Computed values

Formula & Symmetry & Method & Result \\
\hline
VMnRuGa & P4mm & r²SCAN & interband ε2 at 0.5 eV 26; interband ε2 at 0.75 eV 29; interband ε2 at 1 eV 17; interband ε2 at 1.25 eV 14; interband ε2 at 1.5 eV 28; interband ε2 at 2 eV 31 \\
Cu₂AsS₄ & I4̄2m & r²SCAN & C11 55.5 GPa; C12 27.6 GPa; C13 44.9 GPa; C33 72.1 GPa; C44 29.5 GPa; C66 21.3 GPa \\
K₂AgU₂Se₆ & C2/m & r²SCAN+rVV10 & spin splitting between the valence band edges 0.70 eV; conduction band edge splitting ΔEc between spin channels 1.06 eV \\
Ca2NiIr3Ge4 & P-4m2 & r²SCAN & plasma frequency 3.95 eV; root-mean-square Fermi velocity 4.40 ×10⁵ m/s; ρ0 × λ 15.2 ×10⁻¹⁶ Ω m²; lowest free-carrier plasma energy 2.41 eV; maximum plasma frequency 4.53 eV; resistivity scaling figure of merit ρλ for the best axis 11.9 ×10⁻¹⁶ Ω m² \\